Calculated properties

hydroxylated hexagonal La2O3(0001), with 10.0 OH per nm², band of the O-H stretch of weakly hydrogen-bonded OH bonded to three La (the higher in wavenumber of 2 such; 2 modes per cell) at the reacting site before the step O-H* + MoO2Cl2 → O-MoO2Cl* + HCl, 1.2 nm² cell
functional: rev-vdW-DF2
remark: one of several forms of this termination
average bond length for the stretching mode: 0.973 Å

heavily iodine-doped β-Ga2O3 (C2/m) with dopants occupying 5.56% of the oxygen sites (3.2×10²¹ atoms/cm³), neutral dopants repeated periodically, site with 3 Ga neighbors of which 1 tetrahedral, r2SCAN lattice constants of the undoped host, SOC neglected
functional: TASK on r²SCAN geometries
remark: not checked against measurements; the valence band edge is ill-defined
calculated mean I p-like gap-state energy above the VB edge: 0.71 eV
calculated lowest energy of the I-derived p level in the gap, relative to the valence band maximum: -0.17 eV
calculated top of the I p impurity level in the band gap, relative to the valence band maximum: 1.22 eV
occupied fraction of the I p-like level inside the energy gap: 100 %
I character of the I p-like in-gap state: 40 %

α-quartz SiO2(10-10) with 7.6 vicinal silanols per nm², etch step (*O)3Si(OH) + H2O(g) → (*O)2Si(OH)2 + *OH (H2O breaking the Si-O back bond, with a neighbouring group of the surface as the proton's relay), 1.31 nm² cell
functional: HSE06-D3(BJ)//r²SCAN+rVV10 with a ωB97M-V cluster correction
remark: r2SCAN+rVV10 missed its lab check on barriers
forward barrier from the adsorbed state: 2.70 eV
ΔE‡ measured from the separated reactants: 2.08 eV
Ea (reverse): 0.65 eV

MgO (Fm-3m), Li on Mg's site next to N on O's site, charge 0, spin 1, about C2v symmetry, nucleus: O with 5 Mg at 2.06 to 2.09 Å and 1 Li at 2.16 Å, 2.98 Å from the atom with the most spin, mean of 4 alike
functional: r²SCAN on HSE06 geometries
remark: in a test radical the isotropic part was over 25% off the all-electron value
isotropic ¹⁷O HFCC: -3.63 MHz
¹⁷O anisotropic HFCC A_aniso (A∥ = A_iso + 2A_aniso): -3.57 MHz